[GGA-PBEsol] trigonal Co₂Fe₃Pt(10-10) surface in P-3m1, #164, film thickness 7.0 Å: net magnetization = 2.08 Bohr magnetons per atom
[rMS-RPBEl] In₂IrSr, (001) surface slab, thickness ≈ 8 Å: workfunction = 3.56 eV
[r2SCAN+rVV10] trigonal AsBaSb in P3m1, #156, Ni incorporated on the As sublattice (NiAs), on 1 of 9 sublattice sites: DOS within ~0.4 eV of EF = 0.413 states/eV per atom
[HSE] orthorhombic aluminum niobate (AlNbO₄) in P2₁2₁2, #18, neutral vacancy on the O sublattice (VO) (next to 1 Al and 2 Nb), 24-atom cell, chemical potentials of the pure elements: formation enthalpy = 6.53 eV
[MS-PBEl] tetragonal BCaRu in P4/nmm, #129: volume = 21.7 Å³/atom
[r²SCAN] hexagonal AuC₂PTa₄ in P-6m2, #187: DOS within ~0.4 eV of EF = 0.350 states/eV per atom
[r²SCAN] monoclinic Co₃Ge₂NiSi₂Ti₂ in C2, #5: mean nearest-neighbour (NN) distance of silicon for a coordination number of 5 = 2.226 Å, mean nearest-neighbour (NN) distance of germanium for a coordination number of 5 = 2.295 Å
[HSE] Nb2Sn2Te3S3Se2 in Cm: DOS within ~0.4 eV of EF = 0.298 states/eV per atom
[HSE] trigonal Hg₂Se₃Zn(11-20) surface in P3m1, #156, film thickness 4.2 Å: calculated minimum vertical band gap = 2.261 eV
[M06-SX] rhombohedral CaO₄U: calculated largest eigenvalue gap in the neighborhood of the Fermi level = 4.542 eV, calculated energy gap between occupied and unoccupied states = 4.542 eV
[rMS-RPBEl] orthorhombic Al₂Ti in Cmmm, #65, Sn incorporated on the Al sublattice (SnAl) (site 1 of 3), on 1 of 24 sublattice sites: DOS within ~0.4 eV of EF = 0.457 states/eV per atom
[r²SCAN] Sr2Na4SeS3 in Cm: calculated E_gap = 3.38 eV